First-principles data

Within PET-MAD-S 1.6 (machine-learned potential), Zn6AgV (P4/mmm, no. 123) (remark: doubtful: it relaxed to a cell whose proportions differ from the given one's by over 8%; without LO-TO splitting) is found to have a top zone-centre optical mode of 256 cm-1.
TiSSe (I2_12_12_1, no. 24) ([010] axis strained uniaxially by -1%) was studied in PBEsol (remark: without LO-TO splitting), where its top zone-centre optical mode equals 419 cm-1.
ordered Sr1.5Ca1.5Si5 (C2, no. 5) was studied in PET-OMat-S (machine-learned potential) (remark: without LO-TO splitting), where its top zone-centre optical mode equals 401 cm-1.
La3Ca3As2PS3 (Cm, no. 8) was studied in PET-MAD-S 1.6 (machine-learned potential) (remark: without LO-TO splitting), where its top zone-centre optical mode equals 244 cm-1.
Within SevenNet-l3i5 (machine-learned potential), CrV4CN4 (I4mm, no. 107) (remark: without LO-TO splitting) is found to have a top zone-centre optical mode of 836 cm-1.
Within SevenNet-0 (machine-learned potential), Ag5Mg (C2/m, no. 12) (remark: without LO-TO splitting) is found to have a top zone-centre optical mode of 207 cm-1.
Within PBEsol, UCa2P2O10 (C2/m, no. 12) (remark: without LO-TO splitting) is found to have a top zone-centre optical mode of 1147 cm-1.
Within MACE-MPA-0 (machine-learned potential), CaGeTe2O8 (R-3m, no. 166) (remark: without LO-TO splitting) is found to have a top zone-centre optical mode of 901 cm-1.